Computed values

| Formula | Space group | System | Functional | Remark | Result |
|---|---|---|---|---|---|
| Hf_Si in the vicinity of the HfO2/Si(001) interface | - | 2.7 Å into the Si from interface 2, the lower (001) face of Si against HfO2, at a site bonded to 4 Si, Fermi level at the VBM of Si, against hcp Hf and Si | HISS | one site in one model; includes a wider rearrangement of the stack; its depth differs with its charge; a hybrid's energy for a metal is a doubtful reference; not checked against measurements | E_form(q = +2) 2.37 eV |
| amorphous phase of In-Ga-Zn-O with 1:3:2 cation stoichiometry | - | O atom (bonded to 1 In, 2 Ga and 1 Zn at 1.86 to 2.45 Å), non-defective cell, melt-quench realization 8 | r2SCAN with semicore states | such values missed their lab check; a learned potential made the glass; the sign means little, as η is near 1 | ¹⁷O quadrupolar coupling constant C_Q 2.05 MHz |
| thermal ALD of Rh on Rh(100) from Rh(acac)(CO)2, then H2O | - | doses: 10 Pa for 2 s then 100 Pa for 10 s, with 5 s purges, acac: acetylacetonate | a mean-field microkinetic model on optB88-vdW//rev-vdW-DF2 (worse than guessing on published processes) | this model missed its lab check; the model has no sink for the precursor's carbon, so any that stays limits growth; saturation is unsure, as dense layers rebuild the surface; no growth of Rh, with solid C favoured; that may be false, as this functional puts deposition too far uphill | net Rh loading per cycle at T = 100 °C 0.0062 atoms/nm² |
| Pd2Si | P-62m | Re on Si's site, the lowest of the inequivalent sites, rich limits set by the pure elements or spontaneous vacancies, ignoring other compounds | optB86b-vdW on r2SCAN geometries | not checked against measurements | solution energy of Re under Pd-rich conditions, relative to bulk Re 2.30 eV; solution energy of Re under Si-rich conditions, relative to bulk Re 4.32 eV |